* Cu (space group Fm-3m), Cl-Cl pair (Cl on Cu's site), 108-site supercell: r2SCAN meta-GGA (remark: not checked against measurements; the two sharing one site, which wasn't tried, may be lower; the interaction reaches far, so further shells and periodic images may matter; only an order of magnitude, with no vibrational entropy) log₁₀ K_pair at 100 °C (dilute-limit equilibrium ratio of pair concentration to the product of isolated-solute concentrations, all per host atom) 9.5, log₁₀ K_pair at 400 °C (dilute-limit equilibrium ratio of pair concentration to the product of isolated-solute concentrations, all per host atom) 5.6
* Al (space group Fm-3m), Ti_Al-B_i pair, supercell, N_sites = 108: r2SCAN meta-GGA (remark: not checked against measurements; the interaction reaches far, so further shells and periodic images may matter; only an order of magnitude, with no vibrational entropy) log₁₀ K_pair at 100 °C (dilute-limit equilibrium ratio of pair concentration to the product of isolated-solute concentrations, all per host atom) 5.0, log₁₀ K_pair at 400 °C (dilute-limit equilibrium ratio of pair concentration to the product of isolated-solute concentrations, all per host atom) 3.2